{"compound": "TaMn2S4", "space_group": "No. 12", "method": "SevenNet-0 (machine-learned potential)", "lowest optical phonon at the zone centre (negative if imaginary) [cm⁻¹]": 80.82}
{"compound": "C3H7SbO2", "space_group": "P-1", "method": "rVV10", "energy of formation [eV per atom]": -0.30}
{"compound": "BiHf2N", "space_group": "No. 160", "method": "DFT-r2SCAN", "energy of formation [eV per atom]": -0.90}
{"compound": "CoBa2B2O6", "space_group": "No. 166", "system": "(0001) plane strained biaxially by +3.6%", "method": "optB88-vdW", "remark": "doubtful: the average over energy may be far from the value at the Fermi level itself, and can even change the other way", "density of states within about 0.4 eV of the Fermi level [states/eV per atom]": 0.329}
{"compound": "Zn3MgS4", "space_group": "No. 156", "method": "PET-OMat-S (machine-learned potential)", "energy of formation [eV per atom]": -0.96}
{"compound": "HfAl2ZnN4", "space_group": "No. 6", "method": "DFT-r2SCAN", "mean electron mass [electron masses]": 0.33}
{"compound": "Sc4GeSe3", "space_group": "No. 13", "method": "BEEF-vdW", "remark": "doubtful: it includes the strain energy of another functional's geometry", "energy of formation [eV per atom]": -1.43}
{"compound": "Cs2PbTe2", "space_group": "Ibam", "system": "+2.4% biaxial strain in the (001) plane", "method": "DFT-r2SCAN", "remark": "doubtful", "hole mass (harmonic mean over directions) [m_e]": 7.650}
{"compound": "PtNiRuTa", "space_group": "No. 47", "method": "DFT-PBEsol", "energy of formation [eV per atom]": -0.48}
{"compound": "Mo2TiSiN2", "space_group": "No. 99", "system": "lattice fixed to that of CrMo2SiN2", "method": "DFT (LDA)", "density of states within about 0.2 eV of the Fermi level [states/eV per atom]": 0.852}
{"compound": "FeIrSr", "space_group": "No. 74", "method": "AM05", "calculated band gap [eV]": 0.00}
{"compound": "Mn2SSe2", "space_group": "No. 166", "method": "r²SCAN+rVV10", "remark": "doubtful: it includes the strain energy of another functional's geometry", "energy of formation [eV per atom]": -0.80}